When an O atom (bonded to 3 In and 1 Zn; 3.66 Å from the defect) at interstitial H (charge +1; as a hydroxyl; nearest metals Zn at 2.2 Å, Ga at 2.3 Å, In at 2.4 Å, In at 2.6 Å and Zn at 2.7 Å) in InGaZnO4 in the amorphous state is calculated with r²SCAN (remark: such values missed their lab check; a learned potential made the glass; the sign means little, as η is near 1), the ¹⁷O quadrupole coupling constant (C_Q) is -1.75 MHz and the asymmetry η_Q of the quadrupole coupling tensor is 0.91.

When the O self-interstitial (O_i) in alpha-quartz silica (charge -1, spin 1/2, about C1 symmetry, nucleus: Si with 5 O at 1.65 to 1.82 Å, 1.82 Å from the atom with the most spin) is calculated with HSE06, the Voronoi atomic spin population ρ is -0.012 electrons, the site-projected net spin of s character (PAW sphere) is -0.006 electrons, the atomic p spin population ρ_p (PAW sphere) is -0.006 electrons and the d-projected spin magnetization within the atom's PAW sphere is 0.001 electrons.